According to PBEsol on r²SCAN geometries, Fe substituting for Al at an intrinsic stacking fault (ISF) on (111) in aluminum phosphide (AlP) in #216 (net charge 0 e) (remark: not checked against measurements) has an E_seg at the site nearest the fault plane, negative for binding of 0.011 eV and a minimum segregation energy among sites near the fault, negative if attractive of -0.012 eV.
At the RPBE on rescaled r²SCAN geometries (VASP) level, interstitial H at the intrinsic stacking fault on (111) in Ru in Fm-3m (remark: not checked against measurements) shows an E_seg at the most favorable fault site, negative for attraction to the fault of 0.134 eV and a minimum segregation energy among sites near the fault, negative if attractive of 0.015 eV.
At the r²SCAN+rVV10 on rescaled rev-vdW-DF2 geometries level, Pt_Si in δ-Ni2Si(100) (Ni termination, depth 3.1 Å) (cell edges b₀ < a₀ < c₀) (remark: the same calculation in rev-vdW-DF2 missed its lab check on pure metals; a whole plane shifted sideways, so it may depend on the slab's size) shows an E_segr from a like site at 3.5 Å depth to this site (negative if exothermic) of -0.07 eV.
According to DFT-r2SCAN, Cd substituting for Zn at the (111) coherent twin boundary in zinc telluride (ZnTe) in #216 (rotational twin, charge state 0) (remark: not checked against measurements) has an E_seg at the site nearest the fault plane, negative for binding of -0.015 eV and a change in fault energy per 1% of sites, estimated for a dilute random solid solution of -0.1 mJ/m².
At the DFT-r2SCAN level, Cd replacing Al at the peak of the γ-surface path for a 1/6[11-2] displacement on (111) in aluminum (Al) in #225 (remark: not checked against measurements) shows an E_seg at the site nearest the fault plane, negative for binding of -0.069 eV and a change in fault energy per 1% of sites, estimated for a dilute random solid solution of -2.8 mJ/m².
According to PBEsol on r²SCAN geometries, Se substituting for Si at the (110) stacking fault in tungsten disilicide (WSi2) in #139 (fault vector 1/4[1-11]) (remark: not checked against measurements) has an E_seg at the site nearest the fault plane, negative for binding of 0.428 eV and a minimum segregation energy among sites near the fault, negative if attractive of 0.052 eV.
At the PBEsol on r²SCAN geometries level, Ir replacing W at the peak of the γ-surface path for a 1/2[1-11] displacement on (110) in tungsten (W) in #229 (remark: not checked against measurements) shows an E_seg at the site nearest the fault plane, negative for binding of -1.041 eV.
At the r²SCAN (VASP) level, Ga-site B at the (111) ESF in gallium arsenide (GaAs) in #216 (net charge 0 e) (remark: not checked against measurements) shows an E_seg at the site nearest the fault plane, negative for binding of 0.000 eV and a minimum segregation energy among sites near the fault, negative if attractive of -0.007 eV.
At the DFT-r2SCAN level, Ga substituting for Zn at an intrinsic stacking fault (ISF) on (111) in zinc selenide (ZnSe) in #216 (net charge +1 e) (remark: not checked against measurements) shows a dopant segregation energy at the site closest to the fault plane, taken from the side of the polar fault with the lower dopant energy, negative values meaning segregation is favored of 0.003 eV and a dopant segregation energy at the most favorable site near the fault, taken from the side of the polar fault with the lower dopant energy, negative values meaning segregation is favored of -0.003 eV.
According to RPBE on r²SCAN geometries, Y replacing Nb at the peak of the γ-surface path for a 1/2[1-11] displacement on (110) in niobium (Nb) in #229 (remark: not checked against measurements) has an E_seg at the site nearest the fault plane, negative for binding of -0.483 eV.
According to RPBE on rescaled rev-vdW-DF2 geometries, P in place of one Ti atom 1.0 Å below the Si-terminated C49-TiSi2(021) surface (axes a < c < b, P relaxes off the site) (remark: the same calculation in rev-vdW-DF2 missed its lab check on pure metals; the real surface would probably be partly covered by its own adatoms; metastable, as the impurity lies lower away from the site; reference state: metastable, as a structure with a displaced host atom lies over 1 eV lower) has an E_segr from a like site at 4.5 Å depth to this site (negative if exothermic) of -1.83 eV.
According to PBEsol on rescaled r²SCAN geometries (VASP), Bi on P's site at the antiphase boundary on (110) in GaP in F-43m (after sliding sideways from the ideal structure, charge 0) (remark: not checked against measurements; the reference site may not be converged) has an E_seg at the site nearest the fault plane, negative for binding of -0.205 eV.